Simulation summary

Formula, Space group, Theory, Result
Mg2In2Se4S, P-3m1, r2SCAN+rVV10, indium 5s occupation number per atom 1.0; band center ε_5s − E_VBM of occupied In states -6.28 eV; indium 5p occupation number per atom 1.6; selenium 4p occupation number per atom 4.8; band center ε_4p − E_VBM of occupied Se states -2.28 eV; sulfur 3p occupation number per atom 5.4
Y3AsSe6, Cmc2_1, r2SCAN+rVV10, cell volume per atom 26.1 Å^3/atom
CaCuIn6, P4/mmm, r2SCAN, nearest-neighbour In–In distance 2.75 Å; shortest Cu–In distance 2.77 Å; shortest Ca–In distance 3.55 Å
Sc5In2Si2, Cmce, r2SCAN, DOS(E_F) 0.84 per eV per atom
C13H16N2S, P-1, r2SCAN+rVV10, carbon 2p occupation number per atom 2.8; band center ε_2p − E_VBM of occupied C states -5.05 eV; hydrogen 1s occupation number per atom 0.7; band center ε_1s − E_VBM of occupied H states -5.54 eV; nitrogen 2p occupation number per atom 3.5; band center ε_2p − E_VBM of occupied N states -6.01 eV
γ-Na2B4O7, P-1, HSE06, theoretical lowest direct bandgap 6.80 eV; theoretical E_g^SOC 6.80 eV
Pd2PtGa, P4/mbm, r2SCAN, theoretical E_g^SOC 0.00 eV
MgCuAu14, P4/mmm, r2SCAN, "resistivity × MFP, worst axis 10.5 ×10⁻¹⁶ Ω m²"
Rb2CrSnF6, C2/m, r2SCAN+U, m_e* along c 2.2 m_0; m_e* along b 2.4 m_0; effective electron mass along a* 13 m_0
CoNi2Zn, Pmmm, r2SCAN, ΔH_f -0.07 eV/atom
Ba4Zn3Ga5, P-6m2, r2SCAN, net magnetization 0.01 μB/atom
Zr2Cu3Zn9, Cmcm, r2SCAN, plasma energy ħω_p 2.94 eV; r.m.s. Fermi speed 3.31 ×10⁵ m/s; product of electrical resistivity ρ and carrier mean free path λ 20.2 ×10⁻¹⁶ Ω m²; minimum plasma energy ħω_p 2.73 eV; max. plasma freq. 3.20 eV; best-axis ρλ 17.9 ×10⁻¹⁶ Ω m²
CaLaMg2Ag4, R-3m, r2SCAN, DOS(E_F) 0.53 per eV per atom
Cs2NaPuBr5, Cmc2_1, r2SCAN+U, net magnetization 0.67 μB/atom
K8(BO2)(BO3)2, C2/m, r2SCAN, shortest B–O distance 1.27 Å; shortest K–O distance 2.63 Å
V3P, I-4, r2SCAN, absorption cross section per unit volume of a small sphere in water from 400 to 700 nm 11 μm²/μm³; absorption cross section per unit volume of a small sphere in water from 700 to 1350 nm 3.7 μm²/μm³